{"compound": "MgLa2SiO6", "space_group": "I4/m, tetragonal", "method": "DFT-PBEsol", "static relative permittivity": 25.3}
{"compound": "SnPbSSe", "space_group": "Cm, monoclinic", "method": "DFT (LDA)", "formation energy from the elements [eV/atom]": -0.49}